Formula & Case & Functional & Remark & Stable charge with the Fermi level at the VBM of monoclinic HfO2 [e] & Stable charge with the Fermi level at the CBM of monoclinic HfO2 [e] \\
\hline
Y on Hf's site near the interface of monoclinic HfO2(001) on amorphous SiO2 & 0.9 Å into the monoclinic HfO2 from interface 2, at a site bonded to 7 O & TASK & one site in one model; shallow levels aren't counted & 1 & -1 \\